With DFT-r2SCAN, we obtain for AlPtHo (Pnma) a Fermi velocity of 4.80 10⁵ m/s. With DFT-r2SCAN, we obtain for Rh12Ho2As7 (P-3) a Fermi velocity of 2.16 10⁵ m/s.